Computed values

Compound & Space group & Case & Functional & Remark & Result \\
\hline
LaZrNi2Ge2 & P-3m1 & - & AM05 & - & electronic density of states near the Fermi level (within about 0.4 eV) 0.612 states/eV per atom \\
YbMgGe & No. 62 & - & HSE & - & electronic density of states near the Fermi level (within about 0.4 eV) 0.101 states/eV per atom \\
WAl$_{12}$ & No. 204 & point defect Si$_{\mathrm{W}}$, site fraction 1/4 & MS0 & - & electronic density of states near the Fermi level (within about 0.4 eV) 0.306 states/eV per atom \\
WAlO$_4$ & No. 65 & - & GGA-PBEsol & - & electronic density of states near the Fermi level (within about 0.4 eV) 0.199 states/eV per atom \\
Mg2Sc2Pd & I4/mmm & - & rMS-RPBEl & doubtful: the average over energy may be far from the value at the Fermi level itself, and can even change the other way & electronic density of states near the Fermi level (within about 0.4 eV) 0.704 states/eV per atom \\
AuAl & No. 140 & - & optPBE-vdW & - & electronic density of states near the Fermi level (within about 0.4 eV) 0.273 states/eV per atom \\
Zr$_2$WTiTe$_8$ & No. 2 & - & r2SCAN+rVV10 & - & electronic density of states near the Fermi level (within about 0.4 eV) 0.515 states/eV per atom \\
CaCuAs & No. 187 & neutral point defect V$_{\mathrm{As}}$, 24-atom simulation cell & LDA & - & electronic density of states near the Fermi level (within about 0.4 eV) 0.299 states/eV per atom \\
CoPt$_7$ & No. 225 & point defect Ir$_{\mathrm{Co}}$, site fraction 1/4 & GGA-PBEsol & - & electronic density of states near the Fermi level (within about 0.4 eV) 1.415 states/eV per atom; near-E$_F$ spin polarization -19.26 %; largest on-site spin moment 2.080 Bohr magnetons \\
VRu2Si & P4/mmm & - & r²SCAN & doubtful: the cell isn't fully relaxed & electronic density of states near the Fermi level (within about 0.4 eV) 0.627 states/eV per atom; near-E$_F$ spin polarization 83.05 %; largest on-site spin moment 1.079 Bohr magnetons \\
L12 Fe$_3$Ge & - & point defect Re$_{\mathrm{Fe}}$, x_Re = 16.7% & AM05 & - & electronic density of states near the Fermi level (within about 0.4 eV) 0.875 states/eV per atom; near-E$_F$ spin polarization -29.75 %; total magnetic moment per cell 12.65 Bohr magnetons; largest on-site spin moment 2.478 Bohr magnetons \\
V$_2$W & No. 227 & point defect Mn$_{\mathrm{V}}$, site fraction 1/16 & r2SCAN+rVV10 & - & electronic density of states near the Fermi level (within about 0.4 eV) 0.736 states/eV per atom \\
Bi2S2Te & Fmmm & - & r²SCAN & - & electronic density of states near the Fermi level (within about 0.4 eV) 0.461 states/eV per atom \\
InB$_4$Sb$_5$ & No. 8 & neutral point defect V$_{\mathrm{B}}$ (site 1 of 2), 30-atom simulation cell & GGA-PBEsol & - & electronic density of states near the Fermi level (within about 0.4 eV) 0.168 states/eV per atom \\
TiSnS2Se2 & Cm & As substituting for S (site 3 of 3), 1 in 12 & LDA & - & electronic density of states near the Fermi level (within about 0.4 eV) 0.297 states/eV per atom \\
1T-VSe$_2$ & - & point defect In$_{\mathrm{V}}$, site fraction 1/9 & rVV10 & - & electronic density of states near the Fermi level (within about 0.4 eV) 0.715 states/eV per atom; near-E$_F$ spin polarization 4.86 % \\
alpha-NbPd$_3$ & - & point defect Hf$_{\mathrm{Pd}}$ (site 1 of 2), site fraction 1/27 & GGA-PBEsol & - & electronic density of states near the Fermi level (within about 0.4 eV) 0.540 states/eV per atom \\
Pd$_5$Cu$_2$Sb & No. 69 & neutral point defect Sb$_{\mathrm{Cu}}$ (site 1 of 2), 32-atom simulation cell & OFR2 & - & electronic density of states near the Fermi level (within about 0.4 eV) 0.496 states/eV per atom \\
CsCl-type RuSi & - & point defect As$_{\mathrm{Ru}}$, site fraction 1/16 & GGA-PBEsol & - & electronic density of states near the Fermi level (within about 0.4 eV) 0.235 states/eV per atom \\
W & No. 223 & - & HSE & doubtful: the average over energy may be far from the value at the Fermi level itself, and can even change the other way & electronic density of states near the Fermi level (within about 0.4 eV) 0.256 states/eV per atom \\
Ba3SbO6 & R-3 & neutral O vacancy, 30-atom cell & HSE & - & electronic density of states near the Fermi level (within about 0.4 eV) 0.463 states/eV per atom \\
Nb$_8$CN$_4$ & No. 123 & point defect P$_{\mathrm{N}}$, x_P = 25% & MVS & - & electronic density of states near the Fermi level (within about 0.4 eV) 0.620 states/eV per atom \\
Hf$_2$Nb$_{16}$C$_{15}$ & No. 12 & middle pair & HSE & - & electronic density of states near the Fermi level (within about 0.4 eV) 0.257 states/eV per atom \\
NbVSb4 & Cm & Ti substituting for Nb, 1 in 6 & r²SCAN & - & electronic density of states near the Fermi level (within about 0.4 eV) 0.350 states/eV per atom \\